CuBr(110), vacancy left by removing a top Cu atom (originally bonded to 3 Br) and 1 Br, 1.78 nm² cell / rev-vdW-DF2//r²SCAN+rVV10 (remark: not checked against measurements; the whole slab distorted, so it may not be the real surface) / change in energy once the other metal atoms can change sites -0.09 eV